Simulation summary

Crystal	Symmetry	Functional	Refractive index extrapolated to infinite wavelength	High-frequency relative permittivity	Index of refraction n for 589 nm light	Optical birefringence (λ → ∞)	Birefringence at a wavelength of 589 nm	Abbe value
CsAgScCl5	No. 15	r2SCAN+rVV10 shifted to the HSE06 gap	1.79	3.19	1.82	0.054	0.062	28